{"compound": "Ge15C", "space_group": "P1", "system": "neutral Ge vacancy defect (site 3 of 15), Ge-rich case, periodic cell with 32 atoms", "method": "DFT (LDA)", "remark": "doubtful: it includes the strain energy of another functional's geometry", "formation energy [eV]": 2.06}
{"compound": "K2CdPbO4", "space_group": "P2/m", "method": "BLYP", "remark": "doubtful: it includes the strain energy of another functional's geometry", "formation energy [eV per atom]": -1.22}
{"compound": "NiRu2Sc3(110)", "space_group": "P4/mmm", "system": "4.5 Å thick layer", "method": "vdW-DF3-opt2", "work function [eV]": 4.15}
{"compound": "ZrAg3NaSe4", "space_group": "P-43m", "method": "GAM", "Poisson's ratio (Hill average)": 0.322, "longitudinal speed of sound in a polycrystal [km/s]": 2.688, "transverse speed of sound in a polycrystal [km/s]": 1.377, "elastic Debye temperature [K]": 146.5}
{"compound": "TiZrN", "space_group": "C2/m", "method": "DFT (r2SCAN)", "formation energy [eV per atom]": -1.37}
{"compound": "CrNaK2F6(110)", "space_group": "Fm-3m", "system": "5.8 Å thick layer", "method": "DFT (r2SCAN)", "surface energy [J/m²]": 0.53}
{"compound": "IrTi4Zr", "space_group": "C2/m", "method": "PET-OMat-S (machine-learned potential)", "lowest optical phonon at the zone centre (negative if imaginary) [cm⁻¹]": 113.1}
{"compound": "TiSiC2", "space_group": "P-4m2", "system": "substitutional P impurity at the C site, P doping level: 3.12%", "method": "DFT-PBEsol", "calculated widest gap near the Fermi level [eV]": 0.321, "calculated gap between filled and empty levels [eV]": 0.000}
{"compound": "CaTiF6", "space_group": "C2/m", "system": "(010) surface, 11.6 Å film", "method": "DFT (r2SCAN)", "surface energy [J/m²]": 0.55}
{"compound": "BeGeSb2", "space_group": "I-42d", "system": "substitutional Pb impurity at the Ge site, 1 out of 10", "method": "DFT (LDA)", "calculated gap between filled and empty levels [eV]": 0.000}
{"compound": "WAlO4", "space_group": "C2/m", "system": "Sb substituting for W, 1 in 6", "method": "BEEF-vdW", "remark": "doubtful: it includes the strain energy of another functional's geometry", "substitution energy [eV]": 2.68}
{"compound": "Ga3Se2S", "space_group": "P3m1", "system": "substitutional Bi impurity at the S site (site 2 of 2), 1 out of 6", "method": "rVV10", "remark": "doubtful", "net spin moment of the cell [μB]": 0.247, "largest spin moment on one atom [μB]": 0.039}
{"compound": "TiHfN2", "space_group": "I41/amd", "method": "DFT-PBEsol", "density of states within about 0.4 eV of the Fermi level [states/eV per atom]": 0.388}
{"compound": "Ni3Co2", "space_group": "R-3m", "method": "DFT (r2SCAN)", "magnetic moment [μB per atom]": 1.15}
{"compound": "BiAu2Sr2", "system": "film with its surfaces parallel to the (110) planes, thickness t ≈ 14 Å (ordered-cell indices), Ca substitution at the outermost Sr sites", "method": "hybrid DFT (HSE06)", "calculated band gap [eV]": 0.00}
{"compound": "rhombohedral chromium(III) chloride", "system": "ultrathin sheet, 2 ML", "method": "hybrid DFT (HSE06)", "electron affinity [eV]": 4.56}
{"compound": "Fe5Si3", "space_group": "P63/mcm", "method": "DFT-PBEsol", "density of states within about 0.4 eV of the Fermi level [states/eV per atom]": 0.925, "spin polarisation near the Fermi level [%]": -31.90, "largest spin moment on one atom [μB]": 1.680, "expt.": "ordered moment = 1.05 μB (Mn5Si3 type, for Fe, one of two inequivalent Fe sites)"}
{"compound": "Ga5In3P7As", "space_group": "Cm", "system": "substitutional Cd impurity at the Ga site (site 2 of 5), 1 out of 10", "method": "hybrid DFT (HSE06)", "calculated widest gap near the Fermi level [eV]": 1.484, "calculated gap between filled and empty levels [eV]": 0.000}
{"compound": "SrS3 (strontium trisulfide)", "space_group": "P-421m", "system": "(100) surface, 13.3 Å thick layer", "method": "DFT (r2SCAN)", "ionization energy [eV]": 5.46}
{"compound": "TaMn2Si", "space_group": "Fm-3m", "method": "SOGGA", "density of states within about 0.4 eV of the Fermi level [states/eV per atom]": 0.845, "spin polarisation near the Fermi level [%]": -43.61, "largest spin moment on one atom [μB]": 0.540}
{"compound": "HgSnS", "space_group": "P-1", "system": "neutral S vacancy, 36-atom cell", "method": "DFT-PBEsol", "mean outward shift of the defect site's first shell of neighbours [Å]": -0.314, "largest shift of a host atom [Å]": 0.585}
{"compound": "MnNi2Ga3", "space_group": "P4/mmm", "system": "(110) surface, 5.8 Å film", "method": "DFT-PBEsol", "surface energy [J/m²]": 1.52}
{"compound": "LiRbCl2", "space_group": "P4/nmm", "system": "neutral interstitial Cl, 32-atom supercell", "method": "evGW0@r2SCAN", "remark": "doubtful", "calculated widest gap near the Fermi level [eV]": 3.941}
{"compound": "Bi2Sc2La2P", "space_group": "I4/mmm", "system": "substitutional Sb impurity at the Bi site, 1 out of 10", "method": "DFT (r2SCAN)", "lattice constant a [Å]": 4.889, "lattice constant c [Å]": 16.84, "mean distance from the doped site to its 9 nearest neighbours [Å]": 3.354, "change in volume per atom [%]": -0.336}
{"compound": "AgPdSrAs2(100)", "space_group": "P4/nmm", "system": "4.4 Å thick layer", "method": "r2SCAN+D3(BJ)-ATM", "density of states within about 0.2 eV of the Fermi level [states/eV per atom]": 0.430}
{"compound": "In2Rb2Se3S", "space_group": "Pm", "method": "SevenNet-l3i5 (machine-learned potential)", "formation energy [eV per atom]": -0.84}
{"compound": "Ge9Si7", "space_group": "Cm", "system": "neutral Ge vacancy defect (site 4 of 9), 48-atom supercell", "method": "DFT (r2SCAN)", "mean outward shift of the defect site's first shell of neighbours [Å]": -0.211, "largest shift of a host atom [Å]": 0.336}
{"compound": "1T''-VTe2", "space_group": "C2/m", "method": "DFT (LDA)", "density of states within about 0.4 eV of the Fermi level [states/eV per atom]": 0.705}
{"compound": "Bi2InS4I", "space_group": "C2/m", "system": "(010) surface, 7.9 Å film", "method": "DFT-PBEsol", "electron affinity [eV]": 3.97}
{"compound": "Zr4TiC5", "space_group": "I4/mmm", "system": "(001) surface, 11.5 Å film", "method": "EV93", "density of states within about 0.2 eV of the Fermi level [states/eV per atom]": 0.155}
{"compound": "AuPtRh2Mg4(10-10)", "space_group": "R-3m", "system": "5.1 Å thick layer", "method": "r2SCAN+SOC", "remark": "doubtful: it includes the strain energy of another functional's geometry", "surface energy [J/m²]": 1.73}
{"compound": "AuPtRhTi(100)", "space_group": "I-4m2", "system": "11.9 Å thick layer", "method": "hybrid DFT (HSE06)", "density of states within about 0.2 eV of the Fermi level [states/eV per atom]": 0.413}